Simulation summary

formula; space group; functional; B0 [GPa]
BaNb2O6; Pbam; MACE-MPA-0+D3(BJ) (machine-learned potential); 119
ruthenium rhodium aluminum silicide RuRhAlSi; F-43m; PBEsol; 242